Computed values

compound & space group & method & result \\
\hline
rhombohedral Cl$_{3}$InK & R3 & MS0 & hole effective mass m$_{h}$* harmonically averaged over directions 1.403 m0 \\
orthorhombic Al$_{7}$Ru & Cmmm & GGA-PBEsol & compression modulus 116 GPa \\